Calculated properties

## beta-gallium oxide, $\mathrm{C_{i}}$ migration, path: the lowest for long-range travel along one line, charge 0
DFT (PBEsol) results
remark: not checked against measurements
activation barrier for hopping: 1.67 eV
pressure derivative of the migration barrier, dE_m/dP: 2.2 Å^3
rate of change of the diffusion barrier with equibiaxial tensile strain in the (001) plane: 9 meV/%
slope of the hopping barrier versus tensile strain for uniaxial loading along [100]: 61 meV/%

## H-covered Si(001)-2×1, reaction SnCl4(g) + H* → SnCl3* + HCl(g) (exchange with a surface group; the two bonds swap partners) at a surface Ge atom next to Ge, 2.36 nm² cell
rev-vdW-DF2//r²SCAN+rVV10 results
remark: not checked against measurements; other bonds change too
activation energy with respect to the adsorbed reactant: 0.89 eV
transition state energy with respect to the isolated reactants: 0.54 eV
reverse barrier height with respect to the products in their adsorbed state: 1.41 eV
ΔE‡_overall, largest rise from any state to a subsequent one, desorption step included: 0.89 eV

## aqueous conversion of [Ce(C2H3O2)2(H2O)6]⁺ (capped square antiprismatic, doublet, ligand bound by 3 carboxyl O) to [Ce(C2H3O2)2(H2O)6]⁺ (bicapped square antiprismatic, doublet, ligand bound by 4 carboxyl O), ligand, in any protonation state: acetate
r²SCAN-D4/SMD//B3LYP-D4 with no outer waters results
remark: not checked against measurements; Ce's f orbital was held fixed, which can move it by several kJ/mol
standard Gibbs energy difference (products − reactants) at 25 °C: 7.4 kJ/mol

## gaseous BMe2I⁺, doublet, cation of: iododimethylborane
ωB97X-D3(BJ) results
B Hirshfeld charge: 0.24 e
Hirshfeld charge per methyl ligand: 0.09 e
I Hirshfeld charge: 0.59 e
Hirshfeld spin population on the B atom: 0.02
Hirshfeld spin density on each methyl ligand: 0.02
Hirshfeld spin population on the I atom: 0.94

## [NiCl(OH)(H$_2$O)$_4$] dissolved in water, oct., spin mult. 3
ωB97M-V/SMD//B3LYP-D4 with no outer waters results
E(HOMO): -9.236 eV
LUMO energy (may be a diffuse state): 0.573 eV
solvation free energy (continuum model): -154.2 kJ/mol
dipole moment: 2.51 D

## silanol-terminated SiO$_2$ (α-cristobalite, (101) face) with 4.9 single ≡Si–OH sites per nm², C atom (in C3H9O3Si; bonded to 3 H and Si; one of 2 alike) of the adsorbed product of the step O-SiMe3* + O3 → O-SiMe2(OOOMe)* (earlier: SiMe3(NMe2) binds at O-H and loses NMe2 as HNMe2), surface coverage 0.61 nm⁻²
r²SCAN ΔSCF on r²SCAN+rVV10 geometries results
remark: not checked against measurements; the product may have lower forms
C 1s core-level shift relative to C bonded to 3 H and one Si in gas-phase SiMe3(NMe2): 0.16 eV
C 1s XPS binding energy shift due to initial-state effects, relative to C attached to 3 H and Si in N-(trimethylsilyl)dimethylamine (TMSDMA) vapor: 0.79 eV
final-state term of ΔE$_B$(C 1s) relative to C bonded to 3 H and Si in gaseous (CH3)3SiN(CH3)2: -0.63 eV

## SiH(SiH$_3$)(OH)-SiH$_3$ + CH3CO3H reaction (aqueous Si-Si oxidation, cluster model of Si), multistep oxidation in 1 M etchant with 3 extra explicit solvent waters
ωB97M-V/C-PCM//B3LYP-D4 results
remark: this method missed its lab check; the change with temperature is unreliable
log₁₀(k$_{TST}$/s⁻¹) per bond (80 °C, [etchant] = 1 M): -2.3

## Pb-substituted Ruddlesden-Popper Sr$_2$TiO$_4$ (2 Pb on Sr sites per 4 f.u.), lowest arrangement found, stress-free, space group P-1, the ideal Ruddlesden-Popper cell's axes a ≤ b
DFT (PBEsol) results
remark: the same calculation in r2SCAN+rVV10 missed its lab check
ω$_{soft}$ (E ∥ a): 90 cm-1
soft TO mode frequency for E ∥ b: 140 cm-1
soft-mode frequency along the c axis: 197 cm-1
soft-mode fraction of the ionic dielectric tensor component ε$_{ion}$,aa: 0.14
fraction of the b-axis ionic permittivity due to the soft mode: 0.15
relative contribution of the soft mode to the lattice dielectric constant along c: 0.29

## Ag(111) whose terrace holds 0.9 Cl atoms per nm², etch step *AgCl + *Cl → AgCl2(g) (the Ag is an adatom, and takes Cl from the terrace), A = 1.15 nm² per surface cell
RPBE//r²SCAN+rVV10 results
remark: not checked against measurements; the open-shell product is less sure; the saddle may be that of another motion
max_(i<j) (E$_j$ − E$_i$) along the reaction path, including desorption: 1.88 eV

## amorphous 4:2:3 indium-gallium-zinc oxide, O atom (bonded to 1 In, 1 Ga and 2 Zn; 3.93 Å from the defect) at an O vacancy (charge +2; the missing O was bonded to 2 In, 1 Ga and 1 Zn; nearest metals Ga at 2.1 Å, In at 2.4 Å, In at 2.5 Å, Zn at 2.7 Å and In at 3.0 Å)
DFT (r2SCAN) results
remark: not checked against measurements; a learned potential made the glass; without the cell's charged background, about 0.2 eV higher per unit of positive charge; with the core hole its sign may differ
O 1s BE shift (initial state only) vs. mean O BE of the defect-free film: 0.64 eV
initial-state O 1s core-level shift (CLS) from the same atom's binding energy in the pristine structure: 0.29 eV

## aqueous [In(C3H5O3)(H2O)4]²⁺, octahedral, singlet, ligand bound by 1 alcohol OH and 1 carboxyl O, protonated at coordinated alcohol O; ligand, in any protonation state: L-lactate
ωB97M-V/SMD//B3LYP-D4 with 12 explicit outer waters results
combined IAO charge of all outer-sphere H2O molecules: 0.77 e

## m-phase ZrO$_2$ (P21/c) containing scandium at 3.12% and niobium at 3.12% of all cations, unstressed, disorder represented by a single Zr$_{30}$ScNbO$_{64}$ quasirandom cell
r²SCAN+rVV10 results
mean Bader charge on Sc atoms: 2.13 e
mean Bader charge on Zr atoms: 2.68 e
mean Bader charge on Nb atoms: 2.88 e
mean Bader charge on O atoms: -1.34 e